First-principles data

wurtzite CdSe (P63mc) with In on 6.25% of the Cd sites (1.1×10²¹ cm⁻³), periodic array of neutral dopants, at the undoped r2SCAN+rVV10 lattice, no spin-orbit coupling; HSE06 on r2SCAN geometries (remark: not checked against measurements); Bloch character of the unfolded band at the Fermi energy: 58 %; contribution of indium orbitals to the band on the Fermi surface (FS): 28 %; contribution of the replaced host atom to the band at the Fermi surface before doping: 2.8 %
heavily selenium-doped AlSb (F-43m, 1.1×10²¹ dopant atoms/cm³ on 6.25% of the antimony sites), non-SOC calculation, ordered array of charge-neutral dopants, undoped r2SCAN+rVV10 cell parameters; LAK on r2SCAN geometries (remark: not checked against measurements); Bloch character of the unfolded band at the Fermi energy: 65 %; contribution of selenium orbitals to the band on the Fermi surface (FS): 7.3 %; contribution of the replaced host atom to the band at the Fermi surface before doping: 3.5 %
heavily sulfur-doped GaSb (F-43m, 1.1×10²¹ dopant atoms/cm³ on 6.25% of the antimony sites), non-SOC calculation, ordered array of charge-neutral dopants, undoped r2SCAN+rVV10 cell parameters; LAK on r2SCAN geometries (remark: not checked against measurements; the band is ill-defined at some k-points); Bloch character of the unfolded band at the Fermi energy: 51 %; contribution of sulfur orbitals to the band on the Fermi surface (FS): 7.8 %; contribution of the replaced host atom to the band at the Fermi surface before doping: 3.4 %